Simulation summary

Compound & Symmetry & Case & Method & Computed VBM–CBM gap [eV] & experimental value \\
\hline
NaCl-type InSb & - & 1 GPa & vdW-DF3-opt2 & 0.0 & InSb (ZnS type, F-43m) at ambient pressure: band gap = 0.17 eV (298 K) \\
HfMn$_2$As$_2$ (hafnium manganese arsenide) & I4/mmm & (110) plane strained biaxially by -1% & DFT-HSE06 & 0.0 & - \\